Calculated properties

hybrid DFT (HSE06) gives strontium palladium gold silicide (SrPdAuSi2) (space group I-4m2) a density of states within about 0.4 eV of the Fermi energy of 0.349 states/eV per atom.
DFT-PBEsol predicts that platinum incorporated on the rhodium sublattice (PtRh) (4-fold site) in La2Rh3CuGa4 intermetallic (space group P-4m2) (8.33% Pt doping) has a density of states within about 0.4 eV of the Fermi energy of 0.699 states/eV per atom.
SevenNet-0 (machine-learned potential) predicts that titanium tin oxide (Ti2SnO6) (space group P-31m) has an E_f of -2.58 eV per atom.
DFT (r2SCAN) predicts that Ti6Ag3Au5 (space group Amm2) (remark: doubtful) has an atomic volume of 16.9 Å³ per atom.
vdW-DF-cx gives titanium silicide (TiSi) (space group Cmmm) a density of states within about 0.4 eV of the Fermi energy of 0.614 states/eV per atom.
DFT (r2SCAN) predicts that Na substituting for Nb (8-fold site) in Nb5Si3 (space group P63/mcm) (1 in 20) has a lattice parameter a of 7.560 Å, a lattice parameter c of 5.263 Å, an average bond length at the dopant site (8 nearest neighbors) of 2.686 Å and a ΔV_atom/V_atom of 0.307 %.
r2SCAN+D3(BJ)-ATM gives a neutral phosphorus-on-nitrogen antisite defect (PN) (site 2 of 4) in ordered Ga0.5Al2.5N2P (space group P3m1) (36-atom supercell, elemental reference states) (remark: doubtful: it includes the strain energy of another functional's geometry) an E_f of 1.87 eV.
vdW-DF3-opt1 predicts that BaCaZnBi2 (space group Cmc21) (remark: doubtful: the gap is so narrow that the bands may be crossed or inverted) has a computed minimum vertical band gap of 0.217 eV.